We ran DFT (r2SCAN) on Sr$_{3}$Zn$_{9}$In$_{2}$ (space group Immm) and found that its width of the energy range where the principal components of Re ε differ in sign is 0.00 eV and its average interband ε₂ between 800 and 2500 nm is 50.
We ran DFT (r2SCAN) on YScAu$_{4}$Al$_{2}$ (space group R$\bar{3}$m) and found that its width of the energy range where the principal components of Re ε differ in sign is 0.00 eV and its average interband ε₂ between 800 and 2500 nm is 32.
We ran DFT (r2SCAN) on Sc$_{2}$TaRh$_{9}$ (space group P4/mmm) and found that its width of the energy range where the principal components of Re ε differ in sign is 0.00 eV and its average interband ε₂ between 800 and 2500 nm is 55.
When Ca$_{2}$Pd$_{3}$Bi (space group R$\bar{3}$m) is calculated with DFT (r2SCAN), the width of the energy range where the principal components of Re ε differ in sign is 0.00 eV and the average interband ε₂ between 800 and 2500 nm is 37.